wurtzite GaN in P63mc, Li on Ga's site next to Sc on Ga's site, charge -2, atom: Li with 4 N at 2.01 to 2.05 Å, part of the defect by PBEsol ΔSCF on r²SCAN geometries (remark: such values missed their lab check, which had only other elements) => Li 1s core-level binding energy shift relative to substitutional Li on the Ga site in charge state -2 0.07 eV
alpha-quartz O2Si, Li–C complex (Li_{i}–C_{O}), charge -1, atom: Li with 4 O at 1.76 to 2.19 Å, part of the defect by PBEsol ΔSCF on r²SCAN geometries (remark: such values missed their lab check, which had only other elements) => Li 1s core-level shift with respect to the lithium interstitial in the +1 charge state -2.86 eV
beta-Ga2O3, Zr–Li complex (Zr_{Ga}–Li_{Ga}), charge -1, on the Ga site with 6 O at 1.94 to 2.07 Å, atom: Li with 6 O at 1.95 to 2.36 Å, part of the defect by r²SCAN ΔSCF (remark: such values missed their lab check, which had only other elements) => Li 1s core-level binding energy shift relative to substitutional Li on the Ga site in charge state -2 0.58 eV, initial-state contribution to the Li 1s core-level shift relative to substitutional Li on the Ga site in charge state -2 0.60 eV, final-state contribution to the Li 1s core-level shift relative to Li on the Ga site in charge state -2 -0.02 eV